Calculated properties

Formula, Case, Theory, Remark, NQCC C_Q for Ga-71 [MHz]
amorphous In-Ga-Zn oxide (In:Ga:Zn = 1:3:2), "Ga atom (bonded to 4 O at 1.80 to 1.86 Å) (the lower in coupling of 2 such), defect-free, quenched sample 6", r2SCAN with semicore states, such values missed their lab check; a learned potential made the glass, -11.2